First-principles data

rhombohedral BiAlO3 (space group R3c)
functional: r²SCAN
volume: 11.1 Å^3/atom

Mg2ZnS3 (space group Cc)
functional: HSE06
calculated E<sub>gap</sub>: 4.12 eV